Calculated properties

Crystal  Case  Theory  Remark  Proportion of the band due to the named motion [%]
α-cristobalite SiO2(101) slab bearing 4.9 single silanols (≡Si-OH) per square nanometer of surface  band of the symmetric Si-C stretch of CH3 bonded to Si (mixed with the symmetric Si-O stretch of O bonded to two Si; one mode per cell) at the reacting site before the step O-SiMe3* + HfCl4 → O-HfCl3* + SiMe3Cl (earlier: SiMe3(NMe2) binds at O-H and loses NMe2 as HNMe2), 1.6 nm² cell  r2SCAN+rVV10  less sure, as it couples to atoms that were held  72